Calculated properties

Pca2₁ Hf0.5Zr0.5O2 with 3.12% Ca on cation sites, compensated by vacancies on 1.56% of O sites, (111) film with ε_xx = ε_yy = +3% in the film plane, one quasirandom Zr16Hf15CaO63 supercell, monodomain, index 1 for the long axis, index 3 for the polarization direction relative to fluorite by r2SCAN+rVV10 (remark: not checked against measurements) => elastic constant C44 71 GPa, elastic constant C55 44 GPa, elastic constant C66 84 GPa
the gas-phase dissociative ionization e⁻ + Co(OMe) → Co⁺ + OCH3 + 2 e⁻ by CCSD(T)//ωB97X-D3(BJ) (remark: not checked against measurements; a ground state's spin is unsure) => thermochemical threshold energy at 0 K 10.62 eV